Computed values

Compound, Symmetry, Case, Functional, Strain energy [meV atom⁻¹], Average of the two in-plane principal stresses (tension taken as positive) [GPa]
In4PSb3, "Cm, no. 8", +2.4% biaxial strain parallel to (010), PBEsol, 10.29, 2.081